Simulation summary

Compound & Symmetry & Case & Theory & Remark & Result \\
\hline
cesium lithium thallium chloride (Cs$_{2}$LiTlCl$_{6}$) & Fm$\bar{3}$m, #225 & Pb replacing Li (PbLi), 1 in 4 & r2SCAN & doubtful & substitution energy 1.9 eV \\
calcium magnesium palladium antimonide (Ca$_{2}$MgPd$_{4}$Sb$_{3}$) & P$\bar{4}$m2, #115 & neutral Mg antisite on the Pd site (MgPd) (site 2 of 3), 30-atom cell & HSE06 & - & density of states within about 0.4 eV of the Fermi level 0.307 states/eV per atom \\